First-principles data

At the DFT (LDA) level, MnV$_2$B$_4$ (Immm) (in the unit cell of MnFe$_2$B$_4$) shows a net moment of 0.15 μB per atom. At the SOGGA level, TiV$_3$S$_2$Se$_4$Te$_2$ (P3m1) shows a net moment of 0.18 μB per atom. At the hybrid DFT (HSE06) level, CoAu3Ni3 (Imm2) shows a net moment of 0.69 μB per atom. At the r²SCAN+D3(BJ) level, HfVSn$_2$S$_8$ (P3m1) (under biaxial strain of -0.5% in the (0001) plane) shows a net moment of 0.08 μB per atom. According to WC, SnVMoS$_6$ (P3m1) has a net moment of 0.12 μB per atom. According to PBE+U, Gd3Al2Ge2 (Cmcm) has a net moment of 3.20 μB per atom. According to DFT (LDA), MnFePtNi$_5$ (Amm2) has a net moment of 1.17 μB per atom. According to TM, Sc$_2$Fe$_2$CoAl (C2/m) (under biaxial strain of +2% in the (100) plane) has a net moment of 0.61 μB per atom. According to DFT (LDA), Ca4AgTiN2 (Amm2) has a net moment of 0.36 μB per atom. At the DFT-PBEsol level, MnCu$_2$Ga (P4/mmm) (remark: not the ground state; doubtful: it relaxed to a cell whose proportions differ from the given one's by over 8%) shows a net moment of 0.59 μB per atom. According to r²SCAN+SOC, SmSF (P4/nmm) has a net moment of 1.66 μB per atom. According to hybrid DFT (HSE06), Pt$_{10}$NiPd (P2/m) has a net moment of 0.38 μB per atom.